Calculated properties

compound, system, theory, remark, monoclinic cell angle [°], volume per cation site [Å³]
monoclinic (P21/c) HfO2 with La on 12.5% and Ge on 6.25% of cation sites and compensating vacancies on 3.12% of O sites, "unstressed, disorder represented by a single Hf26La4Ge2O62 quasirandom cell", r2SCAN+rVV10, the monoclinic phase is strongly distorted, 98.0, 35.25